Sr3GeO5 (P63mc) was studied in DFT (r2SCAN), where its net moment equals 0.00 μB per atom.

Within DFT (r2SCAN), LuMgCu4 (F-43m) is found to have a net moment of 0.00 μB per atom.

Hf2CS2 (R-3m) was studied in DFT (r2SCAN), where its net moment equals 0.00 μB per atom.

L10 PdZn (P4/mmm) was studied in DFT (r2SCAN), where its net moment equals 0.00 μB per atom.

Within DFT-PBEsol, NdNi2As2 (P4/nmm) (remark: 4f moments left out) is found to have a net moment of 0.00 μB per atom.

Within DFT (r2SCAN), TlPb2Br4Cl3 (C2/m) is found to have a net moment of 0.00 μB per atom.

NdRhSi (P4/nmm) was studied in DFT (r2SCAN) (remark: 4f moments left out), where its net moment equals 0.09 μB per atom.

LuSF (P-3m1) was studied in DFT (r2SCAN), where its net moment equals 0.00 μB per atom.

scheelite SrWO4 (I41/a) was studied in DFT (r2SCAN), where its net moment equals 0.00 μB per atom.

CsCuThTe3 (Cmcm) was studied in r2SCAN+rVV10, where its net moment equals 0.00 μB per atom.

Na2BeF4 (Fddd) was studied in DFT (r2SCAN), where its net moment equals 0.00 μB per atom.

Within r2SCAN+rVV10, LiBiF6 (lithium hexafluorobismuthate) (R-3) is found to have a net moment of 0.00 μB per atom.

Within DFT (r2SCAN), Ba3ErRhO6 (R-3c) (remark: 4f moments left out) is found to have a net moment of 0.00 μB per atom.

ScNiSi2 (Cmcm) was studied in DFT (r2SCAN), where its net moment equals 0.00 μB per atom.

high-temperature clinopyroxene LiCrSi2O6 was studied in r2SCAN+U (remark: the magnetic order is undecided), where its net moment equals 0.00 μB per atom.

CaThF6 (P-6m2) was studied in DFT (r2SCAN), where its net moment equals 0.00 μB per atom.

LiYS2 (P-3m1) was studied in r2SCAN+rVV10, where its net moment equals 0.00 μB per atom.

Na2SnTeO6 (R3) was studied in r2SCAN+rVV10, where its net moment equals 0.00 μB per atom.

Ni5GeTe2 (I4/mmm) was studied in r2SCAN+rVV10 (remark: the magnetic order is undecided), where its net moment equals 0.00 μB per atom.

Within r2SCAN+rVV10, LuOs2As2 (I4/mmm) is found to have a net moment of 0.00 μB per atom.

Within r2SCAN+rVV10, V2CP MAX phase (P63/mmc) is found to have a net moment of 0.00 μB per atom.

Within r2SCAN+rVV10, NaScBr3F (Cmmm) is found to have a net moment of 0.00 μB per atom.

Within DFT (r2SCAN), CuGa (P4/mmm) is found to have a net moment of 0.00 μB per atom.

ThCr2Si2-type PrCo2P2 was studied in DFT (r2SCAN) (remark: 4f moments left out), where its net moment equals 0.34 μB per atom.